Calculated properties

- wurtzite aluminium nitride, Ru-for-Al substitution, charge +2, spin 1/2, about Cs symmetry, nucleus: Ru with 4 N at 1.86 to 1.96 Å, part of the defect and with the most spin: DD-PBE0 on HSE06 geometries (remark: transition-metal guests' couplings missed their lab check; the orbital term is left out, and may be large) A$_{iso}$(¹⁰¹Ru) 58.5 MHz, b(¹⁰¹Ru) [A∥ = a + 2b] -29.8 MHz